First-principles data

amorphous 1:2:1 indium-gallium-zinc oxide, O atom (bonded to 1 Ga and 3 Zn at 1.90 to 2.10 Å), undefected host, quenched structure no. 2 / r²SCAN with semicore states (remark: such values missed their lab check; a learned potential made the glass) / C_Q(¹⁷O) 2.27 MHz
amorphous InGaZnO4 quenched at 270 K/ps, O atom (bonded to 3 In and 1 Zn; to 3 In and 2 Zn without the defect; 3.80 Å from the defect) at interstitial H (charge -1; as H on metal; nearest metals Ga at 1.8 Å, Zn at 1.8 Å, Zn at 2.0 Å, Ga at 2.7 Å and In at 3.5 Å) / HSE06 on r²SCAN geometries (remark: such values missed their lab check; a learned potential made the glass; usually not the lowest form at this charge) / C_Q(¹⁷O) 2.87 MHz
amorphous 3:1:2 indium-gallium-zinc oxide, O atom (bonded to 4 In; 3.05 Å from the defect) at an O vacancy holding one H (charge -1; as H on metal; the missing O was bonded to 2 In, 1 Ga and 1 Zn; nearest metals Zn at 1.9 Å, Ga at 2.0 Å, In at 2.1 Å, In at 2.4 Å and Ga at 3.4 Å) / LAK on r²SCAN geometries (remark: such values missed their lab check; a learned potential made the glass; it may ionize in a larger cell; metals trap two of the electrons, and in HSE06 such forms are almost never as stable as charge +1; the sign means little, as η is near 1) / C_Q(¹⁷O) 1.97 MHz
amorphous 3:1:1 indium-gallium-zinc oxide, O atom (bonded to 3 In; 3.16 Å from the defect) at an O vacancy holding one H (charge +1; as H on metal; the missing O was bonded to 2 In and 1 Ga; nearest metals Ga at 1.6 Å, In at 2.2 Å, In at 2.6 Å, In at 3.2 Å and In at 3.6 Å) / HSE06 on r²SCAN geometries (remark: such values missed their lab check; a learned potential made the glass) / C_Q(¹⁷O) 4.18 MHz